- RbNbO3 [P4mm]: r2SCAN+rVV10 mass density 5.54 g/cm³, energy above the lowest-energy combination of other phases -56 meV per atom, atomisation energy per atom 5.99 eV per atom
- KPt4Si4 [I422]: DFT-r2SCAN formation energy per atom -0.55 eV per atom
- MgZnTe2 [I-42d], interstitial H: the study of a defect (r2SCAN+rVV10, against HSE06's band edges) defect formation energy (DFE) with E_F at the center of the band gap, under defect-favoring growth conditions 1.80 eV
- Ga2CrTe4 [P-3m1]: r2SCAN+rVV10 formation energy per atom -0.38 eV per atom
- Y4Fe2O9 [P21/c], (1 1 -1) surface plane: DFT-r2SCAN E_vac − E_VBM 5.22 eV
- In2Al2SbAs3 [C2]: r2SCAN+rVV10 mass density 4.90 g/cm³, energy above the lowest-energy combination of other phases 42 meV per atom, atomisation energy per atom 3.50 eV per atom
- Ni3Cu2Al5 [P4/mmm]: DFT-r2SCAN formation energy per atom -0.51 eV per atom
- La2RhO4 [I4/mmm]: DFT-r2SCAN mass density 7.30 g/cm³, energy above the lowest-energy combination of other phases 270 meV per atom, atomisation energy per atom 6.14 eV per atom, N(E_F) 0.10 per eV per atom
- Tl2Cd27Be6S35 [P1]: r2SCANh V/N 23.2 Å^3/atom
- La3Ga3Al2HfO14 [P321], (10-10) surface plane, against: SiC: HSE06, as a correction to r2SCAN ionization energy I from DFT-HSE06 7.43 eV, electron affinity (EA) from the HSE06 hybrid functional 1.44 eV
- Sr2HfSi8O20 [I422], (0 0 1) surface plane: DFT-r2SCAN surface formation energy 1.50 J/m2
- LiCuSc2Se4 [Pm]: r2SCAN+rVV10 magnetic moment per atom 0.00 μB per atom
- PdGaF7 [P-1]: r2SCAN+rVV10 G-modulus 30 GPa, Young modulus 72 GPa
- Ca20Si8O33(CO3)3 [P1]: DFT-HSE06 computed energy gap 4.92 eV
- Al2Si9C9O4 [P3m1]: DFT-HSE06 computed direct gap E_g^dir 3.07 eV
- Cs2CuGaBi2 [P42/m]: DFT-r2SCAN bulk elastic modulus 15 GPa
- BaPa2O6 [Pnma]: DFT-r2SCAN bulk elastic modulus 94 GPa
- CoCu2Ga7 [P4/mnc], slab: large: RPBE (remark: +0.86 eV on another face) RPBE adsorption energy of H relative to that of CO 1.52 eV
- Bi2OF4 [Cmcm]: r2SCAN+rVV10 area-normalized exfoliation energy 34.7 meV/Å², exfoliation energy without dispersion correction 17.9 meV/Å²
- Y3O3(O2)2 [Cm]: r2SCAN+rVV10 bulk elastic modulus 119 GPa
- Na2Ba4(O2)5 [C2/m]: derived from HSE06, and from the study of self-trapping (r2SCAN, with the carrier's self-interaction removed), with any spin-orbit correction computed separation of the self-trapped hole level from the CBM (any SOC correction included in the gap) 1.50 eV
- Y2SeS2 [Pnma]: HSE06+D3 computed direct gap E_g^dir 1.19 eV, computed band gap with SOC 1.12 eV, mass density 5.00 g/cm³, energy above the lowest-energy combination of other phases -4 meV per atom
- CrHf2N4 [P63/mmc]: DFT-r2SCAN (remark: the magnetic order is undecided) maximum atomic magnetic moment μ_max 1.80 μ_B, saturation magnetisation μ_0M_s 0.27 T, modulus of the electron spin polarization P(E_F) 63 %, energy of the lowest non-ferromagnetic order relative to the ferromagnetic state 0.0 meV per magnetic atom
- Sr2LaCuNi2Mo2O12 [P21], (0 0 1) surface plane, on: cation: r2SCAN+U (remark: with the H2O split) E_ads(H2O) on a metal or metalloid ion -1.75 eV, cation-site adsorption energy of CO relative to that of H2O 0.31 eV